Formula, Space group, Functional, ρ_calc [g/cm3], Average nearest-neighbor distance [Å], Cell length a [Å], Length of lattice vector c [Å], Mean distance d_avg of the 6 nearest atoms from the Te site [Å]
Tl2TeCl4Br2, #139, HSE, 4.833, 2.818, 7.333, 10.71, 2.584